Computed values

Compound & Space group & Theory & Remark & Bulk modulus divided by modulus of rigidity & Longitudinal sound velocity v$_L$ [km/s] & S-wave velocity V$_S$ [km/s] & Average sound velocity [km/s] & Debye temperature θ$_D$ [K] & Minimum lattice thermal conductivity κ$_{min}$ [W/(m K)] \\
\hline
Rh$_5$Sc$_2$GeB$_2$ & P4/mbm & DFT-r2SCAN & metallic, and in good metals electrons carry most of the heat & 2.06 & 6.35 & 3.45 & 3.85 & 485 & 1.3 \\